HSE06 gives Sr6ZnHf(BO3)6 [R-3] a calculated E_g (direct) of 6.58 eV.
HSE06 predicts that triclinic MnSc₇W₁₂O₄₈ (manganese scandium tungsten oxide) [P1, #1] has a calculated E_g (direct) of 3.26 eV.
HSE06 predicts that stannite Cu₂CdSiTe₄ [I-42m, #121] has a calculated E_g (direct) of 1.33 eV.
r2SCAN predicts that Ba5V5O14 [P-3m1] has a calculated E_g (direct) of 0.31 eV.
HSE06 predicts that rhombohedral Mg₈Mn₃O₁₁ (magnesium manganese oxide) [R-3m, #166] has a calculated E_g (direct) of 4.13 eV.
HSE06 predicts that orthorhombic CaB₂O₄ [Pbcn, #60] has a calculated E_g (direct) of 7.30 eV.
r2SCAN+rVV10 gives orthorhombic Ga₅Sb₃Te₃ [Pmm2, #25] a calculated E_g (direct) of 0.44 eV.
HSE06 predicts that orthorhombic HgZn₃S₄ (mercury zinc sulfide) [Pmn2₁, #31] has a calculated E_g (direct) of 2.46 eV and a calculated E_g^SOC of 2.45 eV.
HSE06 predicts that Ga3BN4 [Cm] has a calculated E_g (direct) of 3.67 eV, a mass per unit volume of 5.79 g/cc and an energy relative to competing phases of 281 meV/atom.
HSE06 predicts that tetragonal HfNbO₄ (hafnium niobium oxide) [I4₁md, #109] has a calculated E_g (direct) of 1.53 eV.
HSE06 gives HfOS [P4/nmm] a calculated E_g (direct) of 1.99 eV.
HSE06 predicts that CaAlSiN3 [P21] has a calculated E_g (direct) of 4.78 eV, a mass per unit volume of 3.26 g/cc and an energy relative to competing phases of -17 meV/atom. Experimentally, CaAlSiN3 (Cmc21) has a density of 3.26 g/cm³ (Eu2+-activated phosphor). Experimentally, CaAlSiN3 (orthorhombic, Cmc21) has a band gap of 4.91 eV.
HSE06 gives BaTeS3 [Pnma] a calculated E_g (direct) of 2.95 eV and a calculated E_g^SOC of 2.68 eV.
HSE06 gives hexagonal BaGeO₃ [P6₃/mmc, #194] a calculated E_g (direct) of 5.64 eV.
r2SCAN+U predicts that triclinic SrCo₂(AsO₄)₂ [P-1, #2] has a calculated E_g (direct) of 3.21 eV and a calculated E_g^SOC of 3.17 eV.
HSE06 predicts that Na6Si2Se7 [C2/c] has a calculated E_g (direct) of 3.35 eV and a calculated E_g^SOC of 3.30 eV.